Calculated properties

Calculations on SnIrI5 (P41) (no spin) with r2SCAN yield a D$_{calc}$ of 4.15 g/cm3 and a cohesive energy (E$_{coh}$) of 2.70 eV atom⁻¹.
With r2SCAN, we obtain for Ba3Mg2Sc2As2O5 (I4/mmm) a D$_{calc}$ of 4.97 g/cm3 and a cohesive energy (E$_{coh}$) of 5.33 eV atom⁻¹.
With r2SCAN+rVV10, we obtain for CoSiN2 (I-42d) a D$_{calc}$ of 4.79 g/cm3, an E$_{hull}$ (compound itself excluded from the hull) of 27 meV/atom and a cohesive energy (E$_{coh}$) of 5.61 eV atom⁻¹.
Calculations on monoclinic Ca$_{2}$Mg$_{2}$SeS$_{3}$ (P2/c) with r2SCAN yield a D$_{calc}$ of 3.00 g/cm3, an E$_{hull}$ (compound itself excluded from the hull) of 49 meV/atom and a cohesive energy (E$_{coh}$) of 4.36 eV atom⁻¹.
With r2SCAN+rVV10, we obtain for trigonal Hg$_{2}$Tl$_{7}$ (P$\bar{3}$m1) a D$_{calc}$ of 11.96 g/cm3, an E$_{hull}$ (compound itself excluded from the hull) of 7 meV/atom, a cohesive energy (E$_{coh}$) of 2.00 eV atom⁻¹ and a DOS at E$_{F}$ of 0.41 per eV per atom.
With r2SCAN, we obtain for trigonal AlSi$_{6}$ (P$\bar{3}$m1) a D$_{calc}$ of 2.29 g/cm3, an E$_{hull}$ (compound itself excluded from the hull) of 103 meV/atom, a cohesive energy (E$_{coh}$) of 4.41 eV atom⁻¹ and a DOS at E$_{F}$ of 0.14 per eV per atom.
With r2SCAN+rVV10, we obtain for monoclinic In$_{7}$Ga$_{5}$S$_{18}$ (Cm) a D$_{calc}$ of 4.24 g/cm3, an E$_{hull}$ (compound itself excluded from the hull) of 4 meV/atom and a cohesive energy (E$_{coh}$) of 3.76 eV atom⁻¹.
Calculations on Cu2Se (P43212) with PBEsol yield a D$_{calc}$ of 7.23 g/cm3 and an E$_{hull}$ (compound itself excluded from the hull) of 71 meV/atom. Measurements on Cu2Se (phase not stated) find a density of 6.7 g/cm³.